Computed values

crystal	space group	case	theory	remark	result
K2PdZn2Cl8	#12	-	GGA-PBEsol	without LO-TO splitting	top zone-centre optical mode 375 cm^-1
VSn2PtS8	#164	-	rev-vdW-DF2	-	formation enthalpy -0.57 eV per atom
Cu2GaAlO4	#164	+1.6% (0001) biaxial strain	r²SCAN	-	effective mass of electrons 0.56 m_0
La2PtNi3	R-3m	-	HISS	-	calculated VBM–CBM gap 0.00 eV
Rh2AgCu3	#123	-	r²SCAN+rVV10	-	net magnetization 0.28 μB per atom
corundum-type vanadium sesquioxide	-	-	PBEsol+DMFT	-	largest screened d-shell local moment in the paramagnetic phase 1.623 Bohr magnetons; largest instantaneous d-shell moment m_inst 2.060 Bohr magnetons; ratio of the quasiparticle effective mass to the band mass 4.879
MoFeGa	#44	parallel spins	GGA-PBEsol	-	calculated VBM–CBM gap 0.00 eV
C8H28F6N2O4V2	#2	under 0.5 GPa pressure	PET-OMat-S+D3(BJ) (machine-learned potential)	-	mean atomic volume 8.5 Å³/atom
Zr2TiS2Se4	#164	-	optPBE-vdW	-	formation enthalpy -1.38 eV per atom
Mn2VS4	C2/m	-	SevenNet-0 (machine-learned potential)	-	formation enthalpy -0.68 eV per atom
scheelite-type barium molybdate	-	-1.5% (001) biaxial strain	r²SCAN	-	strain energy per atom 2.895 meV atom⁻¹; mean in-plane stress (negative in compression) -1.701 GPa
Sr2Mn4PbSi3	Amm2	-	optB86b-vdW	-	electronic density of states near the Fermi level (within about 0.2 eV) 0.496 states/eV per atom; spin polarization near the Fermi level 7.21 %; max. atomic spin moment ms 2.004 Bohr magnetons
Rb2Cd2AsBi	#99	-	GGA-PBEsol	-	Voigt–Reuss–Hill shear modulus 12.40 GPa; Young's modulus (Voigt–Reuss–Hill average) 31.34 GPa; elastic modulus C11 49.26 GPa; elastic modulus C12 11.40 GPa; elastic modulus C13 13.10 GPa; elastic modulus C33 29.66 GPa
Sr2Au2AsSb	#187	-	MACE-MPA-0 (machine-learned potential)	-	formation enthalpy -0.90 eV per atom
LaAgGa2Al	#119	-	BEEF-vdW	-	electronic density of states near the Fermi level (within about 0.2 eV) 0.282 states/eV per atom
TiNb4Mo5	#123	-	PET-OMat-S (machine-learned potential)	-	lowest zone-center optical phonon frequency (negative if imaginary) 33.92 cm^-1
Ti3O	#155	under 2 GPa pressure	r²SCAN	-	relative volume variation -1.177 %
TiPt2S2Se4	#8	+4.5% shear, axes [100] and [010]	HSE06+D3	-	calculated VBM–CBM gap 1.14 eV
Ti3AuIn2	P4/mmm	-1.5% biaxial strain in the (001) plane	r²SCAN	-	mean atomic volume 18.0 Å³/atom
Ag2ZnGeS2Se2	Fmm2	-	HSE06	-	formation enthalpy -0.43 eV per atom
MgIrLi2	#123	-	GGA-PBEsol	-	energy relative to the I4/mmm phase 21.10 meV atom⁻¹
NaBaTiBiO6	F-43m	-	LDA (VWN)	-	calculated VBM–CBM gap 0.91 eV
Co6Li2CdSi3	#65	in the Co6Zn2CdSi3 lattice	EV93	-	net magnetization 0.07 μB per atom
TaTi2S2Se4	#8	(001) in-plane biaxial strain of -1.5%, no out-of-plane cell relaxation	rVV10	-	electronic density of states near the Fermi level (within about 0.2 eV) 0.454 states/eV per atom; strain energy per atom 4.465 meV atom⁻¹; mean in-plane stress (negative in compression) -2.304 GPa